First-principles data

## TaRh3 [P63/mmc]
r²SCAN results
remark: without LO-TO splitting
top zone-centre optical mode: 250 cm-1

## CdIn2S4 [I-42m], +4.5% shear strain between [001] and [100]
r²SCAN results
average nearest-neighbor distance ⟨d_NN⟩: 2.488 Å
minimum first-shell distance around In: 2.479 Å
maximum first-shell In–neighbour separation r_max: 2.485 Å

## Ti3MoN2 [Imma]
r²SCAN results
DOS near E_F (about ±0.4 eV): 0.622 states/eV per atom

## BaIn2Se2Te2 [Cccm]
PBEsol results
orientationally averaged effective hole mass (harmonic average): 0.730 m_e
shear modulus (VRH average): 11.69 GPa
VRH Young's modulus: 29.98 GPa
Γ-point frequency of the computational cell's topmost phonon branch: 218.3 cm-1
Hill-averaged Poisson ratio: 0.282
v_L (polycrystal): 2.657 km/s

## InSnSb [P3m1]
PBEsol results
bulk modulus: 42 GPa

## Ta2VGeSi5 [C2]
HSE06 results
calculated bandgap energy: 0.00 eV

## cubic Cs2HfBr6
r²SCAN results
ρ: 4.646 g/cm3
average nearest-neighbor distance ⟨d_NN⟩: 2.900 Å
a-axis length: 10.97 Å
⟨d⟩ from the Hf site to its 6 NNs: 2.619 Å
measured: a = 10.91 Å (K2PtCl6 type)

## LaHfRh2 [P4/mmm]
PBEsol results
directionally averaged resistivity–mean free path product: 10.54 10⁻¹⁶ Ω m²
resistivity–mean free path product in the basal plane: 10.57 10⁻¹⁶ Ω m²
ρ_0λ along c: 10.47 10⁻¹⁶ Ω m²
Hill-averaged Poisson ratio: 0.386
v_L (polycrystal): 3.948 km/s
isotropic aggregate V_S: 1.698 km/s

## HfZrPtSe3STe2 [Cm]
r²SCAN results
remark: doubtful: it includes the strain energy of another functional's geometry
mixing energy relative to Hf2PtSe3STe2 and Zr2PtSe3STe2 in the Cm structure: -1.310 meV per atom

## BAl3AsSb3 [R3m]
r²SCAN+SOC results
calculated bandgap energy: 0.00 eV

## ScTaO4 [I-4m2], -2.25% uniaxial strain along [001], other dimensions held
PBEsol results
remark: without LO-TO splitting
top zone-centre optical mode: 689 cm-1

## Ga2SbBi [P-4m2], on the lattice of In2SbBi
EV93 results
DOS near E_F (about ±0.2 eV): 0.072 states/eV per atom